| Compound | Theory | Remark | Transition-state energy relative to the adsorbed reactant [eV] | Transition-state level on the energy profile, with the gas-phase reactant as zero [eV] |
|---|---|---|---|---|
| the reaction HCN* → CH* + N* on Cu(111) | optB88-vdW//rev-vdW-DF2 | the same calculation in rev-vdW-DF2 missed its lab check | 2.40 | 2.03 |
| splitting of CH3NH2* into co-products CH3* and NH2* on the (0001) face of ruthenium | rev-vdW-DF2 | this method missed its lab check | 1.99 | 0.61 |